DFT results

## amorphous In-Ga-Zn oxide (In:Ga:Zn = 10:1:1), O atom (bonded to 3 In; 2.69 Å from the defect) at an O vacancy (charge 0; the missing O was bonded to 3 In; nearest metals In at 1.4 Å, In at 2.1 Å, In at 2.2 Å, In at 3.2 Å and In at 3.6 Å)
DFT-r2SCAN results
remark: such values missed their lab check; a learned potential made the glass
NQCC C_Q for ¹⁷O: 4.62 MHz
asymmetry η_Q of the quadrupole coupling tensor: 0.42

## In-Ga-Zn oxide (amorphous, 2:1:1 metal atomic ratio), O atom (bonded to 3 In and 1 Zn; 2.94 Å from the defect) at an O vacancy holding one H (charge -1; as H on metal; the missing O was bonded to 1 In, 1 Ga and 2 Zn; nearest metals In at 1.8 Å, Zn at 2.0 Å, Zn at 2.3 Å, Ga at 2.7 Å and Ga at 3.5 Å)
LAK on r2SCAN geometries results
remark: such values missed their lab check; a learned potential made the glass; it may ionize in a larger cell; metals trap two of the electrons, and in HSE06 such forms are almost never as stable as charge +1
NQCC C_Q for ¹⁷O: -2.19 MHz

## amorphous In₂O₃, O atom (bonded to 4 In; 3.04 Å from the defect) at an O vacancy (charge 0; the missing O was bonded to 3 In; nearest metals In at 1.7 Å, In at 2.1 Å, In at 2.3 Å, In at 3.3 Å and In at 4.0 Å)
HSE06 on r2SCAN geometries results
remark: such values missed their lab check; a learned potential made the glass; the structure isn't a minimum in HSE06; it may ionize in a larger cell
NQCC C_Q for ¹⁷O: -1.53 MHz

## low-density amorphous structure of InGaZnO₄ at 4.75 grams per cubic centimetre, O atom (bonded to 1 In, 1 Ga and 1 Zn; 3.80 Å from the defect) at an O vacancy holding two H (charge +2; as one H on metal and a hydroxyl; the missing O was bonded to 1 In and 3 Zn; nearest metals Zn at 1.9 Å, In at 1.9 Å, Zn at 2.0 Å, Zn at 3.1 Å and Zn at 3.2 Å)
DFT-r2SCAN results
remark: such values missed their lab check; a learned potential made the glass
NQCC C_Q for ¹⁷O: 4.20 MHz
asymmetry η_Q of the quadrupole coupling tensor: 0.36